DFT results

crystal, case, method, remark, specific resistance added to the clean boundary's [fΩ m²], specific resistance [fΩ m²], mean electron reflection probability [%], Landauer conductance per area [×10¹⁵ S/m²]
bcc-W Σ17(530)[001] STGB (solute: O), "interstitial occupancy, solute areal density of 1.14×10¹⁴ cm⁻²", PBEsol + Landauer transport, the same calculation in r2SCAN missed its lab check on pure metals' clean boundaries; the solute changed the boundary's structure; may not be converged, -0.070, 1.33, 55.1, 0.4139
Ta in fcc Ir (at the Σ3 (112)[1-10] STGB), "dopant on Ir site, 5.52 dopant atoms/nm²", PBEsol+SOC + Landauer transport, the same calculation in r2SCAN missed its lab check on pure metals' clean boundaries; the solute hardly binds there; the solute's site lies off the boundary plane; may not be converged, 0.348, 0.949, 64.4, 0.6781
Σ27 (115)[1-10] symmetric tilt GB in fcc Cu containing N, "interstitial occupancy, solute areal density of 3.01×10¹⁴ cm⁻²", PBEsol + Landauer transport, the same calculation in r2SCAN missed its lab check on pure metals' clean boundaries; may depend on the cell's size; may not be converged, 0.26, 0.381, 30.1, 0.7908